DFT results

At the r2SCAN on r2SCAN+rVV10 geometries level, Gd in place of Hf paired with a vacancy of O at the 180° domain wall on (100) in polar orthorhombic (Pca21) Hf0.5Zr0.5O2 (with the tetragonal pattern reversed and the polar layers in register, cations ordered in planes that alternate along c, charge +1, defect at (0, 0, 0) and (0.25, -0.25, 0.25) of the non-polar parent's cell, 3-fold O site, one defect per 51 Å² of wall, wall moving with oxygen crossing the cation plane) (remark: not checked against measurements) shows a barrier for the same area of wall without the defect of 0.105 eV.

At the HSE06 on r2SCAN+rVV10 geometries level, an aluminum vacancy point defect sitting on the 180° wall between polar domains, wall plane (21-30), in AlN with the wurtzite (B4) structure (IDB* inversion domain boundary, kinks every 2½ unit cells, wall step by motion of these kinks, defect charge -3, 1 defect per 123 Å² of wall) (remark: not checked against measurements) shows a barrier for the same area of wall without the defect of 1.497 eV.

According to HSE06 on r2SCAN+rVV10 geometries, substitutional yttrium at the Hf site in the 180° polarization domain wall lying on (010) in Pca2_1 Hf0.5Zr0.5O2 (same tetragonal pattern either side, aligned polar layers, cations layer-ordered with planes alternating along c, biaxial strain of -1% across the polar axis, charge state -1, defect position (0, 0, 0) relative to the non-polar parent cell, one defect per 53 Å² of wall, wall stepping with oxygen held in its cation tetrahedron) (remark: not checked against measurements) has a barrier for the same area of wall without the defect of 0.094 eV.

According to HSE06 on r2SCAN+rVV10 geometries, the Al_Hf–V_O defect pair at a 90° head-to-tail domain wall on the (011) plane of ferroelectric HfO2 (Pca21) (a twin that exchanges b and c, by the operation (a,c,b), charge +1, defect at (0.5, 0, 0.5) and (0.25, -0.25, 0.75) of the non-polar parent's cell, 3-fold O site, one defect per 74 Å² of wall, wall moving with oxygen staying in its cation tetrahedron) (remark: not checked against measurements) has a barrier for the same area of wall without the defect of 0.060 eV.